First-principles data

TaMo2 (P63/mmc) was studied in DFT-PBEsol, where its lowest optical phonon at the zone centre (negative if imaginary) equals 60.96 cm⁻¹.